First-principles data

Compound	Symmetry	System	Functional	Calculated electronic band gap [eV]	measured
monoclinic ordered AgBTe0.5Se1.5	C2	-	GGA-PBEsol	1.26	-
tetragonal zinc fluoride	P4_2/mnm	lattice fixed to that of MgF2	GLLB-SC	6.69	unstrained ZnF2 (P42/mnm): band gap 7.0 eV
triclinic NbAlW10	P-1	-	HSE06	0.00	-
rhombohedral ordered Mg0.5Cd0.5O	R-3m	+2.4% biaxial strain parallel to (0001), zero out-of-plane strain	HSE06	2.63	-
cubic HfMnCoGe	F-43m	-	HSE06	1.16	-
trigonal GaBAs2	P3m1	biaxial ε∥ = -1.2%, (0001) plane	HSE03	0.50	-
monoclinic ordered AgInSe0.5S1.5	C2	-	HSE06	1.37	-
orthorhombic Ti2Ni2Ga	Cmmm	-	LDA	0.00	-
Ag2TeS3	Cc	-	HSE06	1.72	-
BaGeAs2O8	C2/m	-1% biaxial strain in the (001) plane	LDA	3.20	-
trigonal BaLaZn2Si2	P-3m1	+2% biaxial strain parallel to (0001), zero out-of-plane strain	sX-LDA	0.00	-
orthorhombic YCoAl2	Cmcm	[100] axis strained uniaxially by +1%	GGA-PBEsol	0.00	-
rhombohedral V2CGe	R-3m	-	optB86b-vdW	0.00	V2CGe (MAX phase, P63/mmc): band gap 0 eV (a metal, no gap)
hexagonal Cu3Sn	P6_3/mmc	+3% biaxial strain parallel to (11-20), zero out-of-plane strain	r²SCAN+rVV10	0.00	unstrained Cu3Sn (phase not stated): band gap 0 eV (a metal, no gap)
trigonal Ca2SCl2	P-3m1	-	r²SCAN+D3(BJ)	4.10	-
tetragonal Rb2AuH5	I4mm	biaxial ε∥ = +3.6%, (001) plane	GW (G₀W₀@r²SCAN)	3.79	-